Formula & Symmetry & Functional & Result \\
\hline
rhombohedral CdNa$_3$Rb$_3$I$_8$ & R-3m, No. 166 & r2SCAN+rVV10 & ⟨V$_{Bader}$⟩(Rb) 29.8 Å³; ⟨V$_{Bader}$⟩(Na) 10.4 Å³; ⟨V$_{Bader}$⟩(Cd) 19.4 Å³; ⟨V$_{Bader}$⟩(I) 55.5 Å³ \\
tetragonal Cu$_2$Pd$_9$Mn & P4/mmm, No. 123 & r2SCAN & resistivity–mean free path product along the worst axis 8.72 ×10⁻¹⁶ Ω m²; spin polarisation of the current 30 % \\